NiO (Fm-3m): calculated and measured properties

Lattice constant a: calculated: DFT (PBEsol) 4.111 Å; HSE06 hybrid DFT 4.175 Å; DFT-LDA 4.061 Å; PBE0 4.175 Å; vdW-DF-cx 4.137 Å; LAK 4.224 Å; revPBE 4.227 Å; rev-vdW-DF2 4.162 Å; DFT (PBE) 4.213 Å; HSEsol 4.128 Å; rVV10 4.224 Å; optB86b-vdW 4.158 Å; r2SCAN meta-GGA 4.164 Å; r²SCAN+rVV10 4.15 Å | expt.: 4.168 Å (face-centred cubic); 4.177 Å (undoped)
Debye temperature: calculated: PBE0 632 K; r2SCAN meta-GGA 608 K; DFT (PBE) 525 K; r²SCAN+rVV10 612 K; revPBE 520 K; vdW-DF2 534 K; rev-vdW-DF2 532 K; DFT-LDA 519 K; BEEF-vdW 535 K; RPBE 518 K; DFT (PBEsol) 524 K; B3LYP 614 K; r²SCAN0 664 K; HSE06 hybrid DFT 632 K | expt.: 595 K (NaCl structure, calorimetric); 578 K (NaCl structure, from elastic constants, from measured elastic constants); 579 K (298 K, from elastic constants, sound velocities)